compound & case & method & remark & result \\
\hline
amorphous In-Ga-O with In:Ga = 2:1 & O atom (bonded to 3 In and 1 Ga; 3.17 Å from the defect) at interstitial H (charge -1; as H on metal; nearest metals In at 1.9 Å, In at 2.3 Å, Ga at 3.0 Å, Ga at 3.1 Å and In at 3.2 Å) & r2SCAN & such values missed their lab check; a learned potential made the glass; usually not the lowest form at this charge & ¹⁷O quadrupolar coupling constant C_Q -2.66 MHz; η_Q 0.64 \\
non-crystalline In–Ga–Zn oxide with [In]:[Ga]:[Zn] = 2:1:3 & O atom (bonded to 1 Ga and 3 Zn; 3.98 Å from the defect) at an O vacancy holding one H (charge +1; as H on metal; the missing O was bonded to 1 In, 1 Ga and 1 Zn; nearest metals Zn at 1.9 Å, In at 2.2 Å, In at 3.0 Å, Zn at 3.1 Å and Zn at 3.1 Å) & LAK on r2SCAN geometries & such values missed their lab check; a learned potential made the glass; includes a lasting rearrangement of the glass & ¹⁷O quadrupolar coupling constant C_Q -2.73 MHz \\
a-InGaZnO₄ (cooling rate 270 K/ps) & O atom (bonded to 1 In, 1 Ga and 1 Zn; 3.60 Å from the defect) at interstitial H (charge +1; as a hydroxyl; nearest metals Zn at 2.6 Å, In at 2.6 Å, In at 2.7 Å, Zn at 2.9 Å and Ga at 3.2 Å) & r2SCAN & such values missed their lab check; a learned potential made the glass; includes a lasting rearrangement of the glass & ¹⁷O quadrupolar coupling constant C_Q 5.25 MHz; η_Q 0.20 \\
amorphous In-Ga-Zn oxide (In:Ga:Zn = 1:1:2) & O atom (bonded to 1 In and 2 Ga; 2.84 Å from the defect) at interstitial H (charge -1; as a hydroxyl; nearest metals Zn at 2.5 Å, Zn at 2.6 Å, Ga at 2.7 Å, In at 2.9 Å and Zn at 3.0 Å) & r2SCAN & such values missed their lab check; a learned potential made the glass; metals trap two of the electrons, and in HSE06 such forms are almost never as stable as charge +1; includes a lasting rearrangement of the glass & ¹⁷O quadrupolar coupling constant C_Q 5.64 MHz; η_Q 0.04 \\
non-crystalline In–Ga–Zn oxide with [In]:[Ga]:[Zn] = 3:1:2 & O atom (bonded to 1 In, 1 Ga and 1 Zn; 2.72 Å from the defect) at an O vacancy with one H 2.1 Å away (charge -1; as H on metal; the missing O was bonded to 3 In; the metals nearest to the vacant site are In at 1.8 Å, In at 2.1 Å, In at 2.5 Å, In at 3.7 Å and In at 3.7 Å) & r2SCAN & such values missed their lab check; a learned potential made the glass; the structure isn't a minimum in HSE06; it may ionize in a larger cell; metals trap two of the electrons, and in HSE06 such forms are almost never as stable as charge +1 & ¹⁷O quadrupolar coupling constant C_Q -5.07 MHz; η_Q 0.60 \\
non-crystalline In–Ga–Zn oxide with [In]:[Ga]:[Zn] = 3:1:1 & O atom (bonded to 3 In and 1 Zn at 1.93 to 2.22 Å), non-defective cell, melt-quench realization 5 & r2SCAN with semicore states & such values missed their lab check; a learned potential made the glass & ¹⁷O quadrupolar coupling constant C_Q -2.09 MHz \\
amorphous In-Zn oxide (In:Zn = 5:1) & O atom (bonded to 3 In and 1 Zn; 3.41 Å from the defect) at an O vacancy with one H 2.1 Å away (charge -1; as H on metal; the missing O was bonded to 3 In; the metals nearest to the vacant site are In at 1.7 Å, In at 1.8 Å, In at 2.2 Å, In at 3.6 Å and In at 3.9 Å) & r2SCAN & such values missed their lab check; a learned potential made the glass; the structure isn't a minimum in HSE06; metals trap two of the electrons, and in HSE06 such forms are almost never as stable as charge +1; the sign means little, as η is near 1 & ¹⁷O quadrupolar coupling constant C_Q 3.27 MHz; η_Q 0.92 \\
non-crystalline In–Ga–Zn oxide with [In]:[Ga]:[Zn] = 2:3:1 & O atom (neighbours Ga at 1.85 Å (which has 4 O), In at 2.09 Å (5 O), In at 2.14 Å (4 O); 2.57 Å from the defect) at an O vacancy (charge +2; the missing O was bonded to 3 In; nearest metals In at 2.2 Å, In at 2.4 Å, In at 2.7 Å, Ga at 2.8 Å and Zn at 3.3 Å) & HSE06 on r2SCAN geometries & such values missed their lab check; a learned potential made the glass & ¹⁷O quadrupolar coupling constant C_Q 6.51 MHz; η_Q 0.41 \\
amorphous In-Ga-O with In:Ga = 1:2 & O atom (bonded to 1 In and 2 Ga; 3.58 Å from the defect) at an O vacancy holding two H (charge 0; as two H on metals; the missing O was bonded to 3 Ga; nearest metals Ga at 1.9 Å, Ga at 2.3 Å, Ga at 2.7 Å, Ga at 3.0 Å and Ga at 3.3 Å) & LAK on r2SCAN geometries & such values missed their lab check; a learned potential made the glass; includes a lasting rearrangement of the glass & ¹⁷O quadrupolar coupling constant C_Q 4.84 MHz \\
amorphous Ga-Zn-O with Ga:Zn = 5:1 & O atom (bonded to 3 Ga at 1.84 to 1.97 Å), non-defective cell, melt-quench realization 3 & r2SCAN with semicore states & such values missed their lab check; a learned potential made the glass & ¹⁷O quadrupolar coupling constant C_Q 5.70 MHz \\
amorphous Ga-Zn-O with Ga:Zn = 1:5 & O atom (bonded to 4 Zn; to 5 Zn without the defect; 3.63 Å from the defect) at interstitial H (charge -1; as a hydroxyl; nearest metals Zn at 2.3 Å, Zn at 2.3 Å, Ga at 2.4 Å, Zn at 2.4 Å and Zn at 2.6 Å) & LAK on r2SCAN geometries & such values missed their lab check; a learned potential made the glass; it may ionize in a larger cell; metals trap two of the electrons, and in HSE06 such forms are almost never as stable as charge +1 & ¹⁷O quadrupolar coupling constant C_Q -2.41 MHz \\
amorphous Ga-Zn-O with Ga:Zn = 1:1 & O atom (of a hydroxyl; neighbours Ga at 1.83 Å (which has 4 O), Ga at 2.04 Å (5 O); H at 0.968 Å; 0.97 Å from the defect) at an O vacancy holding two H (charge +2; as one H on metal and a hydroxyl; the missing O was bonded to 2 Ga and 1 Zn; nearest metals Ga at 1.7 Å, Ga at 1.9 Å, Zn at 2.3 Å, Zn at 2.7 Å and Ga at 3.4 Å) & r2SCAN & such values missed their lab check; a learned potential made the glass & ¹⁷O quadrupolar coupling constant C_Q 7.52 MHz; η_Q 0.79 \\
non-crystalline In–Ga–Zn oxide with [In]:[Ga]:[Zn] = 1:3:6 & O atom (bonded to 1 Ga and 2 Zn; 2.94 Å from the defect) at interstitial H (charge +1; as a hydroxyl; nearest metals Zn at 2.4 Å, Zn at 2.4 Å, Zn at 2.5 Å, Ga at 2.6 Å and Zn at 2.6 Å) & HSE06 on r2SCAN geometries & such values missed their lab check; a learned potential made the glass; the sign means little, as η is near 1 & ¹⁷O quadrupolar coupling constant C_Q 4.93 MHz \\
non-crystalline In–Ga–Zn oxide with [In]:[Ga]:[Zn] = 5:1:3 & O atom (bonded to 2 In, 1 Ga and 1 Zn; 3.11 Å from the defect) at an O vacancy with one H 3.0 Å away (charge -1; as H on metal; the missing O was bonded to 1 Ga and 2 Zn; the metals nearest to the vacant site are Ga at 1.6 Å, Zn at 1.7 Å, Zn at 2.0 Å, Zn at 3.0 Å and Zn at 3.2 Å) & LAK on r2SCAN geometries & such values missed their lab check; a learned potential made the glass; it may ionize in a larger cell; metals trap two of the electrons, and in HSE06 such forms are almost never as stable as charge +1 & ¹⁷O quadrupolar coupling constant C_Q -1.53 MHz \\
amorphous In-Zn-O with In:Zn = 2:1 & O atom (bonded to 4 In; 2.89 Å from the defect) at an O vacancy holding one H (charge +1; as H on metal; the missing O was bonded to 1 In and 2 Zn; nearest metals Zn at 1.9 Å, In at 1.9 Å, Zn at 2.4 Å, In at 3.4 Å and In at 3.5 Å) & r2SCAN & such values missed their lab check; a learned potential made the glass & ¹⁷O quadrupolar coupling constant C_Q 1.15 MHz; η_Q 0.33 \\
amorphous In-Zn-O with In:Zn = 1:5 & O atom (bonded to 1 In and 3 Zn; 3.00 Å from the defect) at interstitial H (charge -1; as H on metal; nearest metals In at 1.8 Å, Zn at 1.8 Å, Zn at 2.8 Å, Zn at 2.9 Å and Zn at 3.0 Å) & LAK on r2SCAN geometries & such values missed their lab check; a learned potential made the glass; usually not the lowest form at this charge & ¹⁷O quadrupolar coupling constant C_Q 2.01 MHz \\
non-crystalline In–Ga–Zn oxide with [In]:[Ga]:[Zn] = 2:1:2 & O atom (bonded to 2 In, 1 Ga and 1 Zn; 3.22 Å from the defect) at an O vacancy holding two H (charge 0; as two H on metals; the missing O was bonded to 3 In and 1 Zn; nearest metals In at 2.0 Å, Zn at 2.1 Å, In at 2.2 Å, In at 2.3 Å and Zn at 3.6 Å) & r2SCAN & such values missed their lab check; a learned potential made the glass & ¹⁷O quadrupolar coupling constant C_Q 3.65 MHz; η_Q 0.67 \\
amorphous In-Ga-O with In:Ga = 1:1 & O atom (neighbours Ga at 1.96 Å (which has 5 O), In at 2.11 Å (6 O), In at 2.19 Å (6 O), In at 2.27 Å (5 O); 2.09 Å from the defect) at an O vacancy (charge 0; the missing O was bonded to 2 In and 2 Ga; nearest metals Ga at 1.3 Å, In at 1.9 Å, In at 2.2 Å, Ga at 2.6 Å and Ga at 3.6 Å) & LAK on r2SCAN geometries & such values missed their lab check; a learned potential made the glass; the sign means little, as η is near 1 & ¹⁷O quadrupolar coupling constant C_Q -2.83 MHz; η_Q 0.96 \\
amorphous In2O3 & O atom (bonded to 4 In at 2.11 to 2.32 Å), defect-free, quenched sample 5 & r2SCAN with semicore states & such values missed their lab check; a learned potential made the glass & ¹⁷O quadrupolar coupling constant C_Q 3.05 MHz \\
amorphous In-Zn oxide (In:Zn = 1:1) & O atom (bonded to 2 In and 2 Zn; 3.80 Å from the defect) at interstitial H (charge -1; as H on metal; nearest metals In at 1.9 Å, Zn at 2.0 Å, In at 2.2 Å, In at 3.0 Å and In at 3.4 Å) & HSE06 on r2SCAN geometries & such values missed their lab check; a learned potential made the glass; usually not the lowest form at this charge; includes a lasting rearrangement of the glass & ¹⁷O quadrupolar coupling constant C_Q -2.18 MHz \\
amorphous In-Ga-O with In:Ga = 1:5 & O atom (bonded to 3 Ga; 2.91 Å from the defect) at an O vacancy holding one H (charge -1; as H on metal; the missing O was bonded to 1 In and 2 Ga; nearest metals In at 1.8 Å, Ga at 2.0 Å, Ga at 2.2 Å, Ga at 3.3 Å and Ga at 3.5 Å) & LAK on r2SCAN geometries & such values missed their lab check; a learned potential made the glass; metals trap two of the electrons, and in HSE06 such forms are almost never as stable as charge +1 & ¹⁷O quadrupolar coupling constant C_Q 4.97 MHz \\
non-crystalline In–Ga–Zn oxide with [In]:[Ga]:[Zn] = 3:2:1 & O atom (bonded to 1 In and 2 Ga; 2.43 Å from the defect) at an O vacancy with one H 2.3 Å away (charge -1; as H on metal; the missing O was bonded to 2 In and 2 Ga; the metals nearest to the vacant site are In at 1.8 Å, Ga at 2.2 Å, In at 2.4 Å, Ga at 2.4 Å and In at 2.8 Å) & LAK on r2SCAN geometries & such values missed their lab check; a learned potential made the glass; metals trap two of the electrons, and in HSE06 such forms are almost never as stable as charge +1 & ¹⁷O quadrupolar coupling constant C_Q 4.16 MHz \\
amorphous In-Zn-O with In:Zn = 1:2 & O atom (bonded to 2 In and 2 Zn; 2.97 Å from the defect) at an O vacancy holding one H (charge +1; as H on metal; the missing O was bonded to 2 In and 2 Zn; nearest metals Zn at 2.0 Å, In at 2.1 Å, Zn at 2.1 Å, In at 2.5 Å and Zn at 2.9 Å) & LAK on r2SCAN geometries & such values missed their lab check; a learned potential made the glass & ¹⁷O quadrupolar coupling constant C_Q -2.23 MHz \\
amorphous Ga-Zn oxide (Ga:Zn = 1:2) & O atom (bonded to 2 Ga and 2 Zn; 3.12 Å from the defect) at an O vacancy with one H 2.6 Å away (charge -1; as H on metal; the missing O was bonded to 4 Zn; the metals nearest to the vacant site are Zn at 1.5 Å, Zn at 1.6 Å, Zn at 1.8 Å, Zn at 2.1 Å and Zn at 3.5 Å) & LAK on r2SCAN geometries & such values missed their lab check; a learned potential made the glass; metals trap two of the electrons, and in HSE06 such forms are almost never as stable as charge +1 & ¹⁷O quadrupolar coupling constant C_Q 2.07 MHz \\
amorphous In-Zn-O with In:Zn = 1:3 & O atom (bonded to 4 Zn; 2.56 Å from the defect) at an O vacancy holding two H (charge 0; as two H on metals; the missing O was bonded to 1 In and 3 Zn; nearest metals In at 2.0 Å, Zn at 2.1 Å, Zn at 2.1 Å, Zn at 2.3 Å and In at 3.3 Å) & LAK on r2SCAN geometries & such values missed their lab check; a learned potential made the glass & ¹⁷O quadrupolar coupling constant C_Q 2.28 MHz \\
non-crystalline In–Ga–Zn oxide with [In]:[Ga]:[Zn] = 2:2:1 & O atom (of a hydroxyl; neighbours In at 2.32 Å (which has 6 O), In at 2.34 Å (5 O), In at 2.35 Å (6 O); H at 0.989 Å; 0.99 Å from the defect) at interstitial H (charge +1; as a hydroxyl; nearest metals In at 2.7 Å, Zn at 2.9 Å, In at 3.0 Å, Zn at 3.0 Å and In at 3.0 Å) & LAK on r2SCAN geometries & such values missed their lab check; a learned potential made the glass; includes a lasting rearrangement of the glass & ¹⁷O quadrupolar coupling constant C_Q -4.66 MHz; η_Q 0.40 \\
amorphous In-Ga-O with In:Ga = 3:1 & O atom (bonded to 3 In and 1 Ga; 3.62 Å from the defect) at interstitial H (charge -1; as a hydroxyl; nearest metals In at 2.5 Å, In at 2.5 Å, In at 2.6 Å, In at 2.8 Å and In at 3.2 Å) & LAK on r2SCAN geometries & such values missed their lab check; a learned potential made the glass; metals trap two of the electrons, and in HSE06 such forms are almost never as stable as charge +1; includes a lasting rearrangement of the glass; the sign means little, as η is near 1 & ¹⁷O quadrupolar coupling constant C_Q -2.23 MHz \\
non-crystalline In–Ga–Zn oxide with [In]:[Ga]:[Zn] = 4:1:1 & O atom (bonded to 3 In and 1 Zn; 3.05 Å from the defect) at an O vacancy (charge +2; the missing O was bonded to 2 In and 1 Ga; nearest metals Ga at 2.2 Å, In at 2.3 Å, In at 2.4 Å, Zn at 3.0 Å and In at 3.0 Å) & HSE06 on r2SCAN geometries & such values missed their lab check; a learned potential made the glass; includes a lasting rearrangement of the glass & ¹⁷O quadrupolar coupling constant C_Q 4.58 MHz \\
amorphous In-Ga-Zn oxide (In:Ga:Zn = 1:4:1) & O atom (neighbours Ga at 1.85 Å (which has 4 O), Ga at 1.87 Å (4 O), Ga at 1.91 Å (5 O); 2.41 Å from the defect) at an O vacancy (charge +2; the missing O was bonded to 1 In and 3 Ga; nearest metals Ga at 2.1 Å, Ga at 2.2 Å, Ga at 2.3 Å, In at 2.5 Å and Ga at 3.1 Å) & HSE06 on r2SCAN geometries & such values missed their lab check; a learned potential made the glass; includes a lasting rearrangement of the glass & ¹⁷O quadrupolar coupling constant C_Q 5.91 MHz; η_Q 0.22 \\
non-crystalline In–Ga–Zn oxide with [In]:[Ga]:[Zn] = 1:3:2 & O atom (bonded to 1 In and 2 Ga; 2.78 Å from the defect) at interstitial H (charge +1; as a hydroxyl; nearest metals Ga at 2.4 Å, Ga at 2.5 Å, Ga at 2.5 Å, Zn at 2.6 Å and In at 3.1 Å) & r2SCAN & such values missed their lab check; a learned potential made the glass & ¹⁷O quadrupolar coupling constant C_Q 4.71 MHz; η_Q 0.40 \\